Simulation summary

According to ωB97M-V//ωB97X-D3(BJ), CF3⁺ formation by elimination of neutral Te(CF3) from gas-phase Te(CF3)2⁺ (remark: not checked against measurements) has a dissociation energy (T = 0 K) of 1.71 eV.

At the ωB97M-V//ωB97X-D3(BJ) level, the gas-phase dissociation InMe2(nPr)⁺ → InMe2 + nPr⁺ (rearranged) (remark: not checked against measurements) shows a dissociation energy (T = 0 K) of 2.07 eV.

According to ωB97M-V//ωB97X-D3(BJ), cleavage of free IrF3(OH)⁺ into IrF2(OH) and F with the charge retained on the F fragment (remark: not checked against measurements; a ground state's spin is unsure) has a dissociation energy (T = 0 K) of 9.85 eV.

According to ωB97M-V//ωB97X-D3(BJ), Ru(NH2)2⁻(g) → Ru(NH2)⁻(g) + NH2(g) (remark: not checked against measurements; a structure keeps a stray imaginary mode; a ground state's spin is unsure; spin-contaminated) has a dissociation energy (T = 0 K) of 3.54 eV.